Simulation summary

Y4ZnSe3 in I4/mmm, neutral Zn vacancy, 32-atom cell, from the pure elements by r²SCAN+SOC → defect formation energy 1.3 eV
ZrTa₂MoS₈ in Pmm2, neutral Mo on the Ta site (site 2 of 2), relative to the pure elements, supercell of 24 atoms by rVV10 → defect formation energy 0.7 eV
In₃GaTeS₃ in Pm, neutral In vacancy defect (next to 1 Ga, 1 S and 4 Te), relative to the pure elements, supercell of 32 atoms by LDA (remark: doubtful: it includes the strain energy of another functional's geometry) → defect formation energy 2.4 eV
Zn7SSe6 in Imm2, neutral Zn vacancy (site 3 of 4), 28-atom cell, from the pure elements by LDA (remark: doubtful: it includes the strain energy of another functional's geometry) → defect formation energy 3.5 eV
Ca₈BiSb₅ in I4̄, neutral Bi on the Ca site (site 2 of 2), relative to the pure elements, supercell of 28 atoms by MS-PBEl (remark: doubtful: it includes the strain energy of another functional's geometry) → defect formation energy 1.5 eV
HfAuAg in P4/nmm, neutral Ag vacancy defect, relative to the pure elements, supercell of 24 atoms by HSE06 (remark: doubtful: it includes the strain energy of another functional's geometry) → defect formation energy 0.8 eV
PdAgO₂ in P2/m, neutral Pd vacancy defect (6-fold site), relative to the pure elements, supercell of 24 atoms by r²SCAN+rVV10 (remark: doubtful: it includes the strain energy of another functional's geometry) → defect formation energy 4.5 eV
La₂MnPt₃As₄ in P4̄m2, neutral As vacancy defect (site 3 of 3), relative to the pure elements, supercell of 30 atoms by HSE06 (remark: not the ground state; doubtful: it includes the strain energy of another functional's geometry) → defect formation energy 2.6 eV
TaNb₂Mo₅ in I4/mmm, neutral Mo on the Nb site, relative to the pure elements, supercell of 32 atoms by HSE06 (remark: doubtful: it includes the strain energy of another functional's geometry) → defect formation energy 0.2 eV
Na₂BeGeAs₂ in P3m1, neutral Ge on the As site (next to 3 Ge), relative to the pure elements, supercell of 54 atoms by HSE06 (remark: doubtful: it includes the strain energy of another functional's geometry) → defect formation energy 1.5 eV
CsAgCl₃ in I4/mmm, neutral C at an interstitial site, relative to the pure elements, supercell of 40 atoms by SevenNet-l3i5 (machine-learned potential) → defect formation energy 2.2 eV
Mg₄YCu₂ in R3̄m, neutral Y vacancy defect, relative to the pure elements, supercell of 28 atoms by HSE06 (remark: doubtful: it includes the strain energy of another functional's geometry) → defect formation energy 1.7 eV
ZnPo in F-43m, neutral Zn vacancy, 32-atom cell, Po-rich by r²SCAN+D3(BJ)-ATM → defect formation energy 1.0 eV
AsP₃ in R3m, neutral P vacancy defect (site 3 of 3), supercell of 64 atoms, under arsenic-rich conditions by optB88-vdW (remark: doubtful: it includes the strain energy of another functional's geometry) → defect formation energy 1.2 eV
Pb₇S₅Se₂ in R3̄m, neutral Se vacancy defect, relative to the pure elements, supercell of 42 atoms by LDA (remark: doubtful: it includes the strain energy of another functional's geometry) → defect formation energy 2.5 eV
Cd2Hg2STe3 in Pmm2, neutral Te vacancy (site 2 of 3), 32-atom cell, from the pure elements by HSE06 (remark: doubtful: it includes the strain energy of another functional's geometry) → defect formation energy 1.7 eV
VPt₁₂Au₃ in P4/mmm, neutral Pt vacancy defect (site 5 of 5), relative to the pure elements, supercell of 32 atoms by r2SCAN → defect formation energy 0.5 eV
CaAuAgIn in F4̄3m, neutral Ca vacancy defect, relative to the pure elements, supercell of 32 atoms by optPBE-vdW (remark: doubtful: it includes the strain energy of another functional's geometry) → defect formation energy 1.1 eV
CrZr₂TaC₄ in Cmmm, neutral Cr vacancy defect, relative to the pure elements, supercell of 32 atoms by r²SCAN+rVV10 (remark: doubtful: it includes the strain energy of another functional's geometry) → defect formation energy 5.0 eV
SrPd₂S₄ in P2₁/m, neutral Sr vacancy defect, relative to the pure elements, supercell of 28 atoms by LDA (remark: doubtful: it includes the strain energy of another functional's geometry) → defect formation energy 6.0 eV
ordered Mg₀.₁₂₅Zn₀.₈₇₅O in R3m, neutral O vacancy defect (site 2 of 8), relative to the pure elements, supercell of 48 atoms by HSE06 → defect formation energy 4.0 eV
W₂V₂S₅Te₃ in Pm, neutral W on the vanadium site (5-fold site), relative to the pure elements, supercell of 24 atoms by rVV10 → defect formation energy 0.4 eV
MgLa₂Ge₂ in P4/mbm, neutral La on the Mg site, relative to the pure elements, supercell of 30 atoms by r2SCAN → defect formation energy 0.4 eV
InGa₆As₄Sb₃ in P1, neutral Sb on the Ga site (site 2 of 6), relative to the pure elements, supercell of 28 atoms by vdW-DF2 (remark: doubtful: it includes the strain energy of another functional's geometry) → defect formation energy 2.5 eV